compound & symmetry & functional & formation enthalpy [eV/atom] \\
\hline
BaZnAsF & P4/nmm & r²SCAN+rVV10 & -2.14 \\
Ti₄NiAg & P4/mmm & r²SCAN+rVV10 & -0.16 \\
CrSi2-type tantalum digermanide & - & r²SCANh & -0.23 \\
Zr₇SiO₁₆ & P1 & r²SCAN & -3.57 \\
HfTeS & P3̄m1 & r²SCAN+rVV10 & -1.37 \\
UFeSi & Pnma & r²SCAN & -0.36 \\
Mo2NiP & C2/m & r²SCAN & -0.42 \\
Sr₈Pd₂₃TaO₃₂ & Imm2 & r²SCAN & -1.36 \\
BaCu₃Si₂ & Cmcm & revTPSS & -0.26 \\
BaPdZn & P63/mmc & LDA & -0.49 \\
Sc₄AsSe₂ & Cmcm & r²SCAN & -1.45 \\
Sc₂PdIn & P4/mmm & r²SCAN & -0.73 \\
HfMoTc₂ & Fm3̄m & r²SCAN & -0.32 \\
Ta₃Al₂C & P4₁32 & PBEsol & -0.48 \\
Tb₂Pd₂In & P4/mbm & r²SCAN & -0.95 \\
La₃₆WMo₅O₇₂ & P1̄ & r²SCAN & -3.45 \\